CH$_{3}$CH$_{2}$OH(ad) → CH$_{2}$CH$_{2}$OH(ad) + H(ad) on EtCp/Ru(0001) (EtCp precoverage 1.9 × 10¹⁴ cm⁻²), 1.59 nm² cell
functional: RPBE//rev-vdW-DF2
remark: it binds differently on the clean surface; the clean surface's cell may differ in width
E$_{TS}$(covered) − E$_{TS}$(clean), both relative to the gas phase: 1.12 eV

reaction Mo(PhEt)2* + O* → Mo(cyclo[C(CHCH3)CHCHCHCHCH])(PhEt)* + OH* on Mo(110) precovered with 9.1 O per nm², 1.75 nm² cell, PhEt: ethylbenzene
functional: rev-vdW-DF2
remark: this method missed its lab check on clean surfaces' barriers; it binds differently on the clean surface; the clean surface's cell may differ in width
E$_{TS}$(covered) − E$_{TS}$(clean), both relative to the gas phase: 1.65 eV